{"compound": "ZnGaInO4", "space_group": "P2/m", "system": "indium–oxygen divacancy, Ga and Zn ordered in rows, charge 0, spin 1/2, on the In site with 6 O at a mean 2.19 Å and the O site with 3 In and 1 Zn at a mean 2.12 Å, about Cs symmetry, nucleus: In with 6 O at 2.15 to 2.21 Å, 3.82 Å from the atom with the most spin", "method": "hybrid DFT (HSE06)", "remark": "the isotropic part lacks core polarization", "Fermi contact hyperfine parameter a of ¹¹⁵In [MHz]": -2.15, "axial hyperfine parameter b for indium-115 (with A∥ = a + 2b) [MHz]": 0.39}
{"compound": "bixbyite In2O3", "system": "substitutional Ru impurity at the In site, charge +2, spin 3/2, on the In site with 6 O at a mean 2.18 Å, about S6 symmetry, nucleus: In with 6 O at 2.10 to 2.33 Å, 3.36 Å from the atom with the most spin, mean of 6 alike", "method": "PBEsol on HSE06 geometries", "remark": "the isotropic part lacks core polarization", "Fermi contact hyperfine parameter a of ¹¹⁵In [MHz]": 52.8, "axial hyperfine parameter b for indium-115 (with A∥ = a + 2b) [MHz]": 3.00}